First-principles data

crystal	symmetry	case	theory	result	measured
PdIn	Pm-3m	-1.5% biaxial strain in the (111) plane	mTASK	calculated energy gap 0.00 eV	unstrained PdIn (B2, Pm-3m): band gap 0 eV (a metal, no gap)
AuLaCa2Se4	Cmmm, No. 65	-	PET-OMAD-S (machine-learned potential)	minimum optical phonon frequency ω_min at the Γ point (imaginary modes negative) -45.50 cm-1	-